Computed values

[r2SCAN] Ti2NbAl9 (C2/m), +1% biaxial strain in the (001) plane: average volume per atom = 15.9 Å³/atom
[SevenNet-l3i5 (machine-learned potential)] In3Ni12Sn (P4/mmm): average volume per atom = 13.0 Å³/atom
[PBEsol] SnGe12Si (R3m), at 2 GPa: average volume per atom = 22.7 Å³/atom
[MACE-MPA-0 (machine-learned potential)] Cd3Ir2Sc3 (P-62m): average volume per atom = 19.6 Å³/atom